First-principles data

ZB indium phosphide, substitutional vanadium on the indium site, uncharged, 2 unpaired e⁻ | PBEsol (partly with r2SCAN force constants) + T-matrix and Boltzmann transport (remark: the same calculation in r2SCAN missed its lab check; leaves out scattering by the defect's spin or reorientation) | defect concentration n$_d$ that lowers κ$_L$ by 10% at room temperature 8.1e+18 cm^-3 | defect concentration n$_d$ that lowers κ$_L$ by 50% at room temperature 1.2e+20 cm^-3
Ni(CH3N(CH3)CH2CHN(CH3)CH3) adsorbed on Ni/Si-terminated NiSi(010) (axes b < a < c) | rev-vdW-DF2 | shortest adsorbate-to-substrate Ni–Si bond distance 2.19 Å | shortest bond from adsorbate Ni to surface Ni 2.46 Å | shortest adsorbate-to-substrate C–Si bond distance 2.03 Å | longest intra-adsorbate C-N bond length 1.49 Å | d(C–C) in the adsorbate 1.55 Å | nickel–nitrogen bond length in the adsorbate 2.03 Å
biaxially strained H-covered Si(001)-(2×1), ε = +3.0%, reaction Si3H8(g) + H* → SiH3* + Si2H6(g) (exchange with a surface group; the molecule's Si atom gives one of its own H atoms to the leaving group, and takes the surface's) at a surface Si atom, lateral cell area of 2.51 nm² | transition-state theory on rev-vdW-DF2//r2SCAN+rVV10 (remark: not checked against measurements) | log10[k(800 °C)/s⁻¹], starting from the adsorbed state 4.5 | log10[k(1000 °C)/s⁻¹], starting from the adsorbed state 5.7
single interstitial Ga atom in a-SiO$_2$, +1 charge state, average over supercells | r2SCAN (remark: this method missed its lab check; a learned potential made the glass) | ΔE‡ for 10 Å migration from the lowest-energy site 0.59 eV
BH$_2$N(C(CH$_3$)(NCH$_3$))(CH$_3$) on Ru(0001) | detailed balance with unit sticking on RPBE//rev-vdW-DF2 (remark: the same calculation in rev-vdW-DF2 missed its lab check on binding energies) | log10 of the rate constant for desorption in s⁻¹ at 200 °C 6.5 | log10 of the rate constant for desorption in s⁻¹ at 300 °C 9.0 | log10 of the rate constant for desorption in s⁻¹ at 400 °C 10.7
gaseous GeI⁺, singlet, cation of: iodogermylidyne radical | ωB97X-D3(BJ) | interatomic distance d(Ge-I) 2.371 Å
bilayer of WSSe (Se-W-S from the bottom) on MoSSe (Se-Mo-S from the bottom) in AbA BaB stacking, stacking order: bottom → top, anions: uppercase, in-plane lattices: strained to match | optB86b-vdW (remark: not checked against measurements; sensitive to the choice of valence shells) | vertical separation between the closest atomic planes of neighboring layers 3.113 Å
amorphous Ga-Zn-O with Ga:Zn = 2:1, Ga atom (neighbours O at 1.89, 1.89 and 1.91 Å; nearest metal Ga at 2.78 Å; 1.73 Å from the defect) with the most spin in its sphere at an O vacancy (charge +1; the missing O was bonded to 2 Ga and 1 Zn; nearest metals Zn at 1.6 Å, Ga at 1.7 Å, Ga at 2.7 Å, Ga at 3.2 Å and Ga at 3.5 Å) | r2SCAN (remark: not checked against measurements; a learned potential made the glass; this method's Ga and In couplings were 30 to 70% too small in two measured radicals; the isotropic part lacks core polarization; this form is never the stable one in HSE06) | A$_{iso}$(⁶⁹Ga) 2321 MHz | smallest-magnitude principal component of the ⁶⁹Ga HFC tensor 2244 MHz | principal value of A(⁶⁹Ga) with the second-largest magnitude 2246 MHz | principal value of A(⁶⁹Ga) with the largest magnitude 2473 MHz
OH-terminated amorphous InGaZnO$_4$ (6.9 OH nm⁻²), reacted GaMe3 (split into C2H6Ga (on O) and CH3 (on Ga)), θ = 0.86 nm⁻² | r2SCAN on r2SCAN+rVV10 geometries (remark: one small patch, and a learned potential made the glass; the surface is metastable, as it has a lower form; other products may be lower) | adsorbate-induced vacuum level shift relative to the adsorbate-free surface 0.12 eV
single Ir atom on freestanding GaS monolayer with one S vacancy in the top S layer, adatom arriving from the upper side, at its relaxed position, 63-atom periodic layer | HSE06+rVV10 on r2SCAN+rVV10 geometries | E$_{HOMO}$ − E$_{vac}$ (atom side) -6.68 eV | lowest unoccupied level relative to vacuum on the atom side -5.13 eV
polar orthorhombic Hf$_{0.5}$Zr$_{0.5}$O$_2$ (space group 29) with cation-site Be at 6.25% and compensating O vacancies on 3.12% of the O sublattice, zero stress, one Hf$_{15}$Zr$_{15}$Be$_2$O$_{62}$ special quasirandom structure (SQS) | r2SCAN+rVV10 | crystallographic density 7.827 g/cm^3 | effective polar phonon wavenumber 298 cm-1
Mo(C6H6)2 adsorbed on Mo(110) precovered with 1.1 C6H6 per nm², 1.75 nm² cell | optB88-vdW//rev-vdW-DF2 (remark: the same calculation in rev-vdW-DF2 missed its lab check on clean surfaces) | adsorbate binding energy (negative = attractive) -1.63 eV | weakening of adsorption relative to the clean surface (positive if weaker) 0.25 eV
reaction H2* + I* → HI* + H* on Al-terminated γ-TiAl(110) | optB88-vdW//rev-vdW-DF2 (remark: not checked against measurements) | ΔE$_r$ (each adsorbed species calculated separately) 0.70 eV
amorphous HfO$_2$ surface with an OH density of 6.7 nm⁻², reaction O-H* + Hf(MeCp)2Me(OMe) → O-Hf(MeCp)2(OMe)* + CH4 (Hf(MeCp)2Me(OMe) = methoxo(methyl)bis(methylcyclopentadienyl)hafnium) at a full inhibitor layer of butanethiol (bound by BuSH + OH* → C4H9S* + H2O; 3.3 per nm²), cell footprint 1.19 nm², gas pressure set to 10 Pa | transition-state theory on r2SCAN+rVV10 (remark: not checked against measurements; a surface atom is drawn up, over an unknown barrier; an unconfirmed saddle; one patch of a glass that a learned potential made; the separated products may be too high; with estimated vibrations) | lg(r$_{net}$ / s⁻¹) per site, competing pathways excluded, T = 150 °C -24.6 | lg(r$_{net}$ / s⁻¹) per site, competing pathways excluded, T = 250 °C -20.9 | lg(r$_{net}$ / s⁻¹) per site, competing pathways excluded, T = 350 °C -18.3
cassiterite (tin dioxide), Ca$_{\mathrm{Sn}}$ | r2SCAN with HSE06 band edges | most positive stable charge state 0.00 e | lowest thermodynamically stable charge state -2 e
magnesium oxide (space group Fm-3m, no. 225), slip by 1/2[1-10] on the (110) plane, ε$_{xx}$ = ε$_{yy}$ = +2%, with x and y in the plane | r2SCAN | modulus of the Burgers vector for this slip 3.032 Å